Simulation summary

crystal & symmetry & method & B0 [GPa] \\
\hline
Tc7H & R-3 & DFT-r2SCAN & 316 \\
Ni4Ru2Rh & I4/mmm & DFT-r2SCAN & 243 \\
BeAlB & F-43m & DFT-r2SCAN & 146 \\
TlBiO2 & I-4 & DFT-r2SCAN & 18 \\